We ran DFT (r2SCAN) on Cs₂Ga₂As₂O (C2/m, No. 12) ([100]–[010] shear strain: +6.75%) and found that its energy relative to the unstrained cell is 8.946 meV/atom and its shear stress is 1.583 GPa. When GaAl₂BN₄ (I4̄2m, No. 121) (under biaxial strain of -1% in the (001) plane) is calculated with vdW-DF2, the energy relative to the unstrained cell is 2.251 meV/atom and the mean in-plane stress, positive in tension is -3.566 GPa. We ran SevenNet-0 (machine-learned potential) on barium disilicide (BaSi₂) (P6/mmm, No. 191) (biaxially strained by -3% in the (112̄0) plane, cell otherwise fixed) and found that its energy relative to the unstrained cell is 15.10 meV/atom and its mean in-plane stress, positive in tension is -3.415 GPa. When Pb₂SnSTe₂ (P3m1, No. 156) (under biaxial strain of -1.6% in the (0001) plane) is calculated with vdW-DF3-opt2, the energy relative to the unstrained cell is 3.508 meV/atom and the mean in-plane stress, positive in tension is -1.116 GPa.